DFT results

ordered Ba0.5Ca0.5TiO3 (P4/mmm) by PBE0 (remark: doubtful: it includes the strain energy of another functional's geometry) => energy relative to the composition-weighted average of BaTiO3 and CaTiO3 in their Pm-3m forms 12.29 meV per atom